[hybrid DFT (HSE06)] Cd₅SSe₂Te₂(010) surface (space group Cm), 8.8 Å film: valence band maximum below the vacuum level = 6.06 eV
[DFT (PBEsol)] Cs3AgF4 (space group Immm), (100) surface, 10.1 Å film: valence band maximum below the vacuum level = 3.02 eV